Calculated properties

Q: What does harmonic transition-state theory on optB88-vdW//rev-vdW-DF2 give for the reaction TiCpCl3* → Ti(cyclo[CCHCHCHCH])Cl3* + H* on Si-terminated C54-TiSi2(111) precovered with 3.7 N(CH3)2 per nm² (1.36 nm² cell) (remark: the same calculation in rev-vdW-DF2 missed its lab check on clean surfaces' barriers; the layer rearranges into a higher form than its reference, and a lower one may exist; may be too fast, as any rise to the separated fragments isn't counted)?
A: The log10 of the forward rate coefficient in s⁻¹ at 200 °C is -7.9, the log10 of the forward rate coefficient in s⁻¹ at 300 °C is -4.4, the log10 of the forward rate coefficient in s⁻¹ at 400 °C is -2.0 and the log10 of the reactive sticking probability at 300 °C, assuming no blocking by the layer is -14.0.

Task: estimate the DFT-PBEsol result for IGZO (ZnInGaO₄) (R3m) (ordered model).
Answer: smallest eigenvalue of the on-site force-constant matrix of Ga 16.3 eV/Å², on-site force constant of Ga along the intermediate principal axis 19.0 eV/Å² and on-site force constant of Ga along the stiffest direction 19.0 eV/Å²

Task: estimate the r2SCAN with semicore states result for the 48 Zn atoms in amorphous Ga-Zn oxide (Ga:Zn = 1:2) (defect-free, quenched sample 5) (remark: such values missed their lab check; a learned potential made the glass).
Answer: mean absolute ⁶⁷Zn quadrupolar coupling constant C_Q over all sites 26.5 MHz, magnitude of the ⁶⁷Zn quadrupole coupling constant C_Q averaged over the 3 atoms with 3 O nearest neighbors 56.0 MHz and magnitude of the ⁶⁷Zn quadrupole coupling constant C_Q averaged over the 43 atoms with 4 O nearest neighbors 24.5 MHz

Task: estimate the optB88-vdW//rev-vdW-DF2 result for the reaction MoHCp(CO)3* → MoH(CO)3* + (Cp)* on Mo(110) precovered with 9.1 NH per nm² (1.75 nm² cell) (remark: the same calculation in rev-vdW-DF2 missed its lab check on clean surfaces' barriers; an adsorbed state may be short-lived; it may split as it lands; the layer has a lower arrangement that the search missed; the barrier may be far too high, as the path may not begin at the reactant's lowest pose; only an estimate, as no saddle converged).
Answer: reaction barrier measured from the adsorbed reactant 3.05 eV

Q: What does binary-encounter-Bethe (BEB) theory on G0W0 levels//ωB97X-D3(BJ) give for gaseous GeCl2(OH2) (name: aquadichlorogermanium) (remark: not checked against measurements)?
A: The total EI cross section (10 eV) is 0.00208 Å², the total EI cross section (12 eV) is 0.512 Å², the total EI cross section (15 eV) is 2.42 Å², the total EI cross section (20 eV) is 5.52 Å², the total EI cross section (30 eV) is 9.65 Å² and the total EI cross section (50 eV) is 12.7 Å².

Q: What does r2SCAN+rVV10 give for the reaction Si-O + HBr → Si-Br + H-O of one molecule with one Si-O bond in borophosphosilicate glass with three B and two P to 14 Si (modelled as Si28B6P4O75) (at one 1.62 Å bond picked for a low transition state, with the attacked Si bonded to 4 O, and the leaving O to 1 B and 1 Si at an angle of 123° to the bond) (remark: barely checked against measurements; the glass is a bond-switching model; probably about 0.2 eV too low, to judge by coupled cluster on molecules; a higher saddle may lie on the way)?
A: The reaction barrier measured from the free molecule and the empty glass is 0.71 eV and the activation energy Ea from the lowest-energy pre-reaction state at the bond is 1.05 eV.

Q: What does r2SCAN+rVV10//rev-vdW-DF2 give for the reaction Co(CH3CH(CH2)CH3)(tmeda)Cl* → Co(CH3C(CH2)CH3)(tmeda)Cl* + H* on Al/Co-terminated CoAl(110) (tmeda: tetramethylethylenediamine) (remark: the same calculation in rev-vdW-DF2 missed its lab check; a bond is so stretched that an adsorbate may be little more than its pieces; the energy of spin polarization is rev-vdW-DF2's; may be too high, as its change with spin is borrowed; the barrier may be far too high, as the path may not begin at the reactant's lowest pose; the slab's lower magnetic state isn't used)?
A: The reaction barrier measured from the adsorbed reactant is 0.78 eV.

Q: What does ωB97M-V//ωB97X-D3(BJ) give for the product complex of the gas-phase protolysis Nb(N(CH3)2)5 + CH3CH(CH3)OH → Nb(CH3CH(CH3)O)(N(CH3)2)4 + HN(CH3)2 (singlet) (remark: not checked against measurements)?
A: The H_rel (298 K, separated reactants as zero) is -109.0 kJ/mol.

Q: What does r2SCAN+rVV10 give for a C atom (in a molecule with no bond to the surface; bonded to 2 H, C and Ga; one of 3 alike) of intact adsorbed GaEt3 on (0001) surface of ruthenium with every fcc hollow occupied by one hydrogen atom (coverage 0.99 per nm²)?
A: The internuclear distance of the carbon-hydrogen bond is 1.10 Å, the length of the C–C bond is 1.53 Å, the internuclear distance of the carbon-gallium bond is 1.98 Å and the vertical distance above the highest heavy atom of the adsorbate-free surface is 3.9 Å.

Task: estimate the r2SCAN + one-dimensional multiphonon theory with HSE06 coupling result for B on Si's site next to interstitial Si in diamond cubic Si (Fd-3m) (net spin 0 μB at charge +1 and 1 μB at charge 0) (remark: one charge is never the lowest (negative U); from an extrapolated curve; other routes probably dominate; such values missed their lab check badly, and real capture can be far faster).
Answer: direct multiphonon electron capture cross-section at room temperature, charge state +1 4.4e-16 cm²

Q: What does r2SCAN+rVV10 give for the ligand transfer F* + HCOOH → HCOO* + HF, which hands HCOO to a top Zr atom (originally bonded to 5 F and 3 O) on surface-fluorinated monoclinic ZrO₂(1̄11) (F coverage: 18.0 atoms/nm²) (1.33 nm² cell) (remark: the product has a lower form; the starting site has a lower form; the surface is metastable, as it has a lower form)?
A: The reaction ZPE change, ΔZPE_rxn (separated products minus separated reactants) is -0.05 eV.

Q: What does r2SCAN (VASP) give for Cu interstitial at the (111) intrinsic stacking fault in aluminium antimonide (AlSb) (F4̄3m) (charge +1) (remark: not checked against measurements; uncertain by about 0.005 eV from the potential step across the fault)?
A: The minimum segregation energy over sites in the planar fault, for the side of the polar fault on which the defect has the lower energy, negative if bound to the fault is -0.074 eV.

Q: What does optB88-vdW//rev-vdW-DF2 give for SiC(CH₃)(CHC(CH₃)(O))(O) adsorbed on the Rh(100) surface (remark: the same calculation in rev-vdW-DF2 missed its lab check)?
A: The ΔEf [CH₄(g)/H₂O(g)/SiH₄(g)/H₂(g) reference] is 2.97 eV.

Task: estimate the CCSD(T)//ωB97X-D3(BJ) result for the homogeneous gas reaction WOF₄ + HBr → W(OH)BrF₄ (addition route) (remark: not checked against measurements).
Answer: ΔH of reaction at 298 K 23.3 kJ/mol

Task: estimate the DD-PBE0 on HSE06 geometries result for the zinc–fluorine complex (Zn_{In}–F_{O}) in cubic diindium trioxide (charge +1, spin 1/2, on the In site with 6 O at a mean 2.19 Å, about C1 symmetry, nucleus: In with 6 O at 2.17 to 2.22 Å, 2.22 Å from the atom with the most spin) (remark: the isotropic part lacks core polarization).
Answer: A_iso(¹¹⁵In) -72.5 MHz and ¹¹⁵In anisotropic HF coupling A_aniso (A∥ = A_iso + 2A_aniso) -0.51 MHz

Q: What does PBEsol ΔSCF on r2SCAN geometries give for the oxygen–gallium complex (O_{C}–Ga_{Si}) in 4H-carborundum (P6₃mc) (4H polytype, charge -1, on the C site with 4 Si at 1.89 Å and the Si site with 4 C at 1.89 to 1.90 Å, atom: O with 2 Si at 1.67 to 1.68 Å and 1 Ga at 2.25 Å, part of the defect) (remark: such values missed their lab check)?
A: The O 1s binding energy minus that of oxygen substituting for carbon in charge state +2 is -3.00 eV.

Q: What does PBE0-D4//rev-vdW-DF2 give for solid Cr(C14H16)(CO)3 (C14H16 has SMILES C=C(C)CC1=C(C)Cc2ccccc21) (molecular crystal, space group P21/c, 4 formula units per primitive cell) (remark: the same calculation in rev-vdW-DF2 missed its lab check on differences between like compounds)?
A: The electronic sublimation energy (no vibrational corrections) is 120.6 kJ/mol, the sublimation enthalpy at 298 K from the static energy with a −2RT correction is 115.6 kJ/mol and the D4 dispersion correction to the static sublimation energy is 110.1 kJ/mol.

Task: estimate the RPBE-D3//r2SCAN+rVV10 result for HfCp(NMe2)3 adsorbed on Ge(100)-(2×1), with one OH and one H on each dimer, and every OH on the same side of the row (coverage 0.78 per nm², reacted: HfC11H24N3 (with H from the surface, on O)) (remark: not checked against measurements; other products may be lower).
Answer: reactive adsorption energy relative to the gas-phase molecule (negative = exothermic) -2.00 eV

Q: What does rev-vdW-DF2 give for dissociation of adsorbed SiH₃N(CH₃)₂ into adsorbed SiH₂N(CH₃)₂ and adsorbed H on Ni-terminated δ-Ni₂Si(100), axes ordered b < a < c, at a CO precoverage of 5.7 nm⁻² (1.05 nm² cell) (remark: this method missed its lab check on clean surfaces' barriers; the layer rearranges into a higher form than its reference, and a lower one may exist)?
A: The energy of the activated complex relative to the reactant in the gas phase is -1.56 eV and the change in apparent activation energy relative to the clean surface, both measured from the gas phase is 0.54 eV.

Task: estimate the r2SCAN on r2SCAN+rVV10 geometries result for an F atom (in F5W; bonded to W; F-W 1.87 Å; one of 2 alike) of reacted WF6 (split into F5W (on Ga and O) and F (on Ga)) on clean β-Ga₂O₃(010) surface (coverage 0.73 per nm²) (remark: the surface is metastable, as it has a lower form; other products may be lower).
Answer: ground-state q_Bader(F) -0.60 e, net Bader charge of the core-ionized fluorine atom, core-hole charge included 0.04 e and change in adsorbate Bader electron population from the ground state to the core-hole state (overestimates electron transfer) 0.31

Task: estimate the DFT (LDA) result for rock salt Al0.67Sc0.33N with As on 4.17% of the anion sites (stress-free, one quasi-random Al32Sc16N46As2 cell) (remark: not checked against measurements).
Answer: unit-cell edge length a 4.243 Å

Task: estimate the HISS result for zinc on the aluminum site near the interface of a-Al₂O₃ on a-InGaZn₄O₇ (5.1 Å into the amorphous Al2O3 from interface 2, at a site bonded to 5 O) (remark: one site in one model; includes a wider rearrangement of the stack; involves a charge at which the stack's own anions bond to each other; not converged with the cell's size; the same calculation in HSE06 missed its lab check).
Answer: U_eff (q = 0) -1.48 eV

Q: What does ωB97M-V/SMD//B3LYP-D4 give for water-induced W–O bond scission in aqueous WO₂(OH)-OWO₂OH (a molecular model of WO₃) (6 further explicit waters, in pure water, hydrolysis) (remark: this method missed its lab check; the metal has fewer neighbors than in many solids, so may react far more easily than its film; the metal may hold too few waters; ωB97M-V's barriers on metals are below measured ones; forms with a further bridge, which can be much lower, were left out)?
A: The Gibbs free energy barrier at 25 °C (largest rise from the reactants or any preceding minimum) is 52.0 kJ/mol and the log10 of the Eyring rate constant per bond (s⁻¹) in pure water at 25 °C is 3.7.

Task: estimate the DFT-r2SCAN result for tetragonal (P42/nmc) Hf0.5Zr0.5O2 with Ga on 6.25% of the cation sites and P on 6.25% of the cation sites (stress-free, one quasi-random Hf14Zr14Ga2P2O64 cell) (remark: not checked against measurements; the tetragonal cell is distorted, and is tetragonal only on average).
Answer: ⟨ε∞⟩ 4.69

Task: estimate the LAK ΔSCF on r2SCAN geometries result for an O atom (of a hydroxyl; neighbours Zn at 2.05 Å (which has 4 O), In at 2.20 Å (6 O), In at 2.50 Å (6 O); H at 0.970 Å; 0.97 Å from the defect) at interstitial H (charge +1; as a hydroxyl; nearest metals Zn at 2.4 Å, In at 2.5 Å, Zn at 2.7 Å, In at 2.7 Å and Ga at 3.0 Å) in amorphous multicomponent oxide with In, Ga and Zn cations in a mole ratio of 2:1:3 (remark: a learned potential made the glass; includes a lasting rearrangement of the glass; without the cell's charged background, about 0.2 eV higher per unit of positive charge).
Answer: oxygen 1s core-level binding energy minus its mean value in the film without defects 1.65 eV

Task: estimate the DFT-HSE06 result for a nickel-on-hafnium substitution in zircon-type hafnium(IV) silicate (charge 0, spin 1, about C1 symmetry, nucleus: O with 1 Si at 1.63 Å, 1 Hf at 2.06 Å and 1 Ni at 2.14 Å, 2.14 Å from the atom with the most spin).
Answer: oxygen-17 hyperfine interaction tensor eigenvalue closest to zero -12.5 MHz, intermediate-magnitude principal value of the ¹⁷O hyperfine tensor -12.5 MHz, oxygen-17 hyperfine interaction tensor eigenvalue farthest from zero -24.2 MHz and core correction A1c to the ¹⁷O Fermi-contact hyperfine coupling 2.27 MHz

Task: estimate the HSE06 on r2SCAN geometries result for a Ga atom (neighbours O at 1.83, 1.85, 1.87 and 1.88 Å; nearest metal Ga at 2.87 Å; 3.97 Å from the defect) at interstitial H (charge +1; as a hydroxyl; nearest metals Ga at 2.3 Å, Ga at 2.4 Å, Ga at 2.6 Å, Zn at 2.6 Å and Zn at 3.0 Å) in a-GaZnO (Ga:Zn = 2:1) (remark: such values missed their lab check; a learned potential made the glass).
Answer: gallium-71 quadrupolar coupling C_Q -6.8 MHz and EFG asymmetry parameter η 0.39

Q: What does DFT-r2SCAN give for chromium at an interstitial site in tungsten hemicarbide (W₂C) (P3̄1m) (remark: not checked against measurements)?
A: The solution energy of Cr relative to bulk Cr is 4.33 eV.

Task: estimate the rev-vdW-DF2 result for the reaction AlH(CH₃)₂* → AlH(CH₃)* + CH₃* on Al/Ir-terminated IrAl(110) precovered with 2.9 CH₂CHCH₂ per nm² (1.02 nm² cell) (remark: this method missed its lab check on clean surfaces' barriers; a bond is so stretched that an adsorbate may be little more than its pieces; the barrier may be far too high, as the path may not begin at the reactant's lowest pose).
Answer: reverse barrier height, Eb,rev, from products at infinite separation on the surface 1.33 eV

Q: What does HISS give for N_Si with additional H near the SiO₂/Si(001) interface of model 2 (8.3 Å into the Si from interface 1) (remark: one site in one model; the passivant doesn't stay bonded at the defect; not checked against measurements)?
A: The dissociation energy for release of a free H atom, defect charge q = 0 in both initial and final states is 3.02 eV, the H detachment energy to a free atom (electron chemical potential at the Si valence band top, positive if bound) is 2.57 eV, the binding energy relative to an isolated H atom with the Fermi level at Si midgap (positive = bound) is 3.02 eV and the binding energy relative to an isolated H atom with the Fermi level at the Si conduction band minimum (positive = bound) is 2.83 eV.

Task: estimate the DD-r2SCAN result for Mg on Sc's site next to a vacancy of Sc in cubic Sc2O3 (Ia-3) (in its lowest form at each charge) (remark: the spin is unsure; not checked against measurements).
Answer: relaxation volume of the defect with charge 0 1.8 Å^3, min. slope of formation energy vs. (001) biaxial tensile strain across orientational variants of the defect, charge 0 -52 meV/%, largest (most positive or least negative) strain derivative of the formation energy among defect orientations, (001) biaxial tension, q = 0 21 meV/%, rate of change of the formation energy with uniaxial-stress tensile strain along [110], q = 0, lowest value over orientations -76 meV/% and highest slope of formation energy vs. tensile strain among defect orientations, uniaxial stress along [110], charge 0 92 meV/%

Q: What does DFT-r2SCAN give for a boron-on-beryllium substitution in wurtzite beryllium monoxide (charge -3)?
A: The Be Bader charge (one atom, 3.0 Å from the defect center) is 1.72 e, the Be Bader charge (one atom, 3.2 Å from the defect center) is 1.72 e, the O Bader charge (one atom, 4.4 Å from the defect center) is -1.70 e and the O Bader charge (one atom, 5.0 Å from the defect center) is -1.69 e.